Calculated properties

Nb3S4 (No. 176), lithium substituting for niobium, 1 in 12
functional: HSE06
density of states within about 0.4 eV of the Fermi level: 0.265 states/eV per atom

RhSn2 (No. 140), niobium substituting for rhodium, 1 in 8
functional: MS1
density of states within about 0.4 eV of the Fermi level: 0.402 states/eV per atom